DFT results

At the PBEsol on HSE06 geometries level, the H–W complex ($\mathrm{H_{i}}$–$\mathrm{W_{Hf}}$) in baddeleyite-type HfO$_{2}$ (charge -1, spin 1, about C1 symmetry, nucleus: Hf with 7 O at 2.03 to 2.27 Å, 3.3 Å from the atom with the most spin) shows a net spin on the atom (in its Voronoi cell) of 0.008 electrons. At the PBEsol on HSE06 geometries level, a substitutional Os impurity at the Si site (OsSi) in 4H-SiC (space group P6$_{3}$mc) (4H polytype, charge -1, spin 1/2, on the hexagonal site of Si, about Cs symmetry, nucleus: Si with 4 C at 1.88 to 1.90 Å, 3.09 Å from the atom with the most spin, mean of 2 alike) shows a net spin on the atom (in its Voronoi cell) of 0.011 electrons.